Calculated properties

Rh(CH2CHCH2) adsorbed on the I-precovered (3.0 nm⁻²), Al/Rh-terminated RhAl(110) surface, lateral cell area: 1.01 nm² | rev-vdW-DF2 | shortest Rh-Al distance (adsorbate Rh, surface Al): 2.35 Å | shortest Rh_ads–Rh_surf distance: 2.76 Å | shortest C-Rh distance (adsorbate C, surface Rh): 2.21 Å | d_max(C-H) within the adsorbate: 1.11 Å | d_max(Rh-C) within the adsorbate: 2.19 Å | maximum C-C bond length within the adsorbate: 1.47 Å